compound; space group; system; theory; remark; result
HfO2(-111) (monoclinic, hydroxylated, 2.3 terminal OH nm⁻² + 2.3 bridging OH nm⁻²); -; "surface Hf atom (bonded to 6 O, and to N of the adsorbate; 1.8 Å below the adsorbate-free surface's top heavy atom; one of 2 alike) beside the adsorbed product of the step O-H* + Sn(NMe2)4 → O-Sn(NMe2)3* + HNMe2, coverage 0.76 × 10¹⁴ cm⁻²"; r2SCAN ΔSCF on r2SCAN+rVV10 geometries; "its lab check passed, but had no case like this; the product may have lower forms; less sure, as electrons probably drifted into a level that the hole pulls down; less sure for a transition metal in a compound"; "Hf 4f7/2 core-level shift with respect to the substrate line 0.06 eV; ΔBE_final(Hf 4f7/2) vs. substrate peak -0.01 eV"
amorphous In-Ga-Zn-O (In:Ga:Zn = 3:1:2); -; metal with a share of the trapped electrons at an O vacancy (charge 0); LAK on r2SCAN geometries; "such values missed their lab check, which had only other elements; a learned potential made the glass; some sites may ionize in a larger cell; some sites include a lasting rearrangement of the glass"; "¹¹⁵In C_Q magnitude (mean of 31 In sites) 238 MHz; lowest absolute value of C_Q(¹¹⁵In) across 31 sites occupied by indium 100 MHz; ¹¹⁵In C_Q magnitude (max. of 31 In sites) 571 MHz; spread (1 s.d.) in the absolute value of the nuclear quadrupole coupling constant C_Q of ¹¹⁵In among 31 sites where the atom is indium 106 MHz; mean magnitude of the ¹¹⁵In quadrupolar coupling constant C_Q over the 6 sites coordinated by 3 O 315 MHz; mean magnitude of the ¹¹⁵In quadrupolar coupling constant C_Q over the 14 sites coordinated by 4 O 242 MHz"
amorphous In-Zn oxide (In:Zn = 5:1); -; "O atom (bonded to 3 In and 1 Zn; 2.74 Å from the defect) at an O vacancy holding one H (charge +1; as H on metal; the missing O was bonded to 2 In and 1 Zn; nearest metals Zn at 1.9 Å, In at 2.2 Å, In at 2.6 Å, Zn at 2.7 Å and In at 3.3 Å)"; r2SCAN; "not checked against measurements; a learned potential made the glass; includes a lasting rearrangement of the glass; without the cell's charged background, about 0.2 eV higher per unit of positive charge; with the core hole its sign may differ"; "initial-state contribution to the O 1s binding energy shift from the average over O atoms in the defect-free film -0.07 eV; O 1s binding energy shift in the initial-state approximation, relative to the same atom without the defect -0.11 eV"
Co; Fm-3m; solute Al on the (111) surface, unreconstructed, with the B step (close-packed, with a triangular microfacet), on the vicinal (332) surface with terraces 11.3 Å wide, one Al per 7.3 Å of step, with Al in place of a top-layer Co atom at the step's foot; PBEsol; -; atomic magnetic moment of aluminum 0.1 μ_B
cubic BAs; F-43m; Bi on B's site, net spin 1 μB at charge +1 and 0 μB at charge 0; DD-r2SCAN; -; "mass-weighted lattice relaxation ΔQ between the +1 and 0 charge states 5.01 amu^½ Å; largest single-atom relaxation between charge states +1 and 0 0.36 Å"
titanium-doped Hf0.25Zr0.75O2, monoclinic P21/c polymorph, 3.12% cation-site doping; -; no applied stress, one SQS realization with cell contents Zr24Hf7TiO64; HSE06 on r2SCAN+rVV10 geometries; not checked against measurements; "shift of the highest occupied level from its position in the polar Pca2_1 phase, using anion alignment 0.01 eV; E_CBM − E_CBM(polar Pca21 phase), aligned at the anions -0.01 eV"
O/Mo(110) (2×1), 0.5 ML in threefold hollow sites; -; "band of the in-plane vibration of H bonded to three Mo (mixed with the up-and-down vibration of H bonded to three Mo; the higher in wavenumber of 2 such; one mode per cell) at the reacting site after the step N2H4 → NHNH2* + H* (N2H4 dissociates at a bond to H), in-plane cell area of 1.1 nm²"; r2SCAN+rVV10; the product may have lower forms; weight of the assigned motion in the band 69 %
amorphous In-Ga-Zn-O (In:Ga:Zn = 2:3:1); -; "H atom (neighbours Zn at 1.69 Å (which has 3 O), Ga at 1.76 Å (4 O); nearest O at 2.56 and 2.65 Å) at an O vacancy holding one H (charge 0; as H on metal; the missing O was bonded to 1 In, 1 Ga and 1 Zn; nearest metals Ga at 1.9 Å, Zn at 2.0 Å, In at 2.1 Å, In at 3.2 Å and In at 3.2 Å)"; HSE06 on r2SCAN geometries; "not checked against measurements; a learned potential made the glass; it may ionize in a larger cell; this form is never the stable one in HSE06"; "isotropic part of the ¹H hyperfine tensor 55.7 MHz; ¹H A-tensor principal value (smallest by absolute value) 48.3 MHz; ¹H hyperfine coupling tensor principal component (intermediate in magnitude) 50.1 MHz; ¹H A-tensor principal value (largest by absolute value) 68.8 MHz"
amorphous InGaZnO4 of low density (4.75 g/cm³); -; "O atom (neighbours Ga at 1.86 Å (which has 4 O), Ga at 1.87 Å (4 O), In at 2.17 Å (5 O); 2.55 Å from the defect) at an O vacancy (charge +2; the missing O was bonded to 3 In and 1 Ga; nearest metals In at 2.0 Å, In at 2.2 Å, Ga at 2.4 Å, In at 2.8 Å and Zn at 3.6 Å)"; r2SCAN; "such values missed their lab check; a learned potential made the glass; includes a lasting rearrangement of the glass"; "¹⁷O QCC (C_Q) 2.67 MHz; η_Q 0.25"
zircon-type HfSiO4; -; oxygen vacancy neighboring a silicon antisite on the hafnium site, charge +1, spin 1/2, about Cs symmetry, nucleus: Si with 5 O at 1.69 to 1.98 Å and 1 Si at 2.54 Å, part of the defect, 4.28 Å from the atom with the most spin; HSE06; this charge is never the stable one; ∫(ρ↑ − ρ↓) dV over the atom's Voronoi cell 0.008 electrons
(101) surface of α-cristobalite SiO2 with 4.9 Q³ silanols/nm²; -; "band of the O-H stretch of hydrogen-bonded OH bonded to Si (the higher in wavenumber of 2 such; one mode per cell) at the reacting site after the step Si-O-H* + HfCl4 → Si-O-HfCl3* + HCl (earlier: SiCl4 binds at O-H and loses Cl as HCl, then H2O replaces the grafted group's Cl with OH, releasing HCl (three times)), in-plane cell area of 1.6 nm²"; PBEsol; "not checked against measurements; the product may have lower forms; rough, from few k-points"; IR intensity per cell summed over both in-plane directions 1100 km/mol
reaction AlH2(Me-amd)* → AlH2* + Me-amd* on Al/Cu-terminated θ-CuAl2(101); -; Me-amd: N,N'-dimethylacetamidinate; harmonic transition-state theory on r2SCAN+rVV10//rev-vdW-DF2; the same calculation in rev-vdW-DF2 missed its lab check on barriers; "log10(k_f/s⁻¹) at 200 °C 10.0; log10(k_f/s⁻¹) at 300 °C 10.6; log10(k_f/s⁻¹) at 400 °C 11.1; log10 of the backward rate constant in site⁻¹ s⁻¹ at 300 °C and unit coverages 13.0; log10 of the reactive sticking probability at 300 °C 0.0"